First-principles data

HSE06-D3(BJ)//r2SCAN+rVV10 with a ωB97M-V cluster correction predicts that the reaction O-WF5* + MeNH2 → O-WF4(NHMe)* + HF (co-reactant's ligand exchange; following O-H* + WF6 → O-WF5* + HF; the grafted W is bonded to one O of the surface) on α-cristobalite SiO2(101) with 4.9 single silanols per nm² (1.63 nm² cell) (remark: not checked against measurements) has a pre-reaction adsorption energy (negative = energetically favorable) of -1.02 eV, a ΔE_rxn (separated reactants → separated products) of -0.02 eV, a reaction energy from isolated reactants to adsorbed products (before desorption) of -0.40 eV and an energy of desorption of the volatile reaction product of 0.39 eV.